We ran harmonic transition-state theory on RPBE//rev-vdW-DF2 on the dissociation of adsorbed CH3CH2CH2CH3 into adsorbed CH3CH2CH2CH2 and H on Ru(10-15) and found that its log10 of the reverse rate constant in s⁻¹ at 300 °C, per site at unit coverages is 4.8 and its log10 of the reaction probability per incident gas molecule at 300 °C is -10.6.
When the reaction Mo((CH3)3CNH)(NH)* → Mo((CH3)3CN)(NH)* + H* on Mo/N-terminated β-Mo2N(001) is calculated with harmonic transition-state theory on optB88-vdW//rev-vdW-DF2 (remark: the same calculation in rev-vdW-DF2 missed its lab check on barriers; the program warned about an electronic state; the barrier may be too low, as DFT didn't follow the whole path), the log10 of the reverse rate constant in s⁻¹ at 300 °C, per site at unit coverages is 2.0.
We ran harmonic transition-state theory on RPBE//rev-vdW-DF2 on the reaction of adsorbed Ti(C2H5)Cl3 with adsorbed H to give adsorbed TiCl3 and adsorbed C2H6 on Al-terminated γ-TiAl(110) (remark: may include the slab's own magnetism; a much lower path may exist) and found that its log10 of the reverse rate constant in s⁻¹ at 300 °C, per site at unit coverages is -1.6.
When the dissociation of adsorbed SiH4 into adsorbed SiH3 and H on Ni/Si-terminated NiSi(010) (b < a < c setting) is calculated with harmonic transition-state theory on rev-vdW-DF2 (remark: this method missed its lab check on barriers; a pose with a barely broken bond is lower), the log10 of the reverse rate constant in s⁻¹ at 300 °C, per site at unit coverages is 7.4.